Calculated properties

Al₂CuSrSi (I4mm) / DFT-r2SCAN / ε2 at 3 eV excluding the intraband (Drude) term 20 / ε2 at 5 eV excluding the intraband (Drude) term 7.0
LaSb5O12 (R-3m) / DFT-r2SCAN / electron DOS effective mass 4.2 mₑ / NC (300 K) 2.2e+20 cm^-3 / splitting between the lowest and second-lowest conduction bands 0.91 eV / hole effective mass mp* 2.2 mₑ / valence-band density-of-states effective mass 8.3 mₑ / 300 K effective density of valence-band states NV 6e+20 cm^-3
TaRhGa (P63/mmc) / DFT-r2SCAN / cell volume per atom 15.1 Å^3/atom
AlGa₃Sc₂ (P6₃/mmc) / DFT-r2SCAN / DOS at the Fermi level 0.49 per eV per atom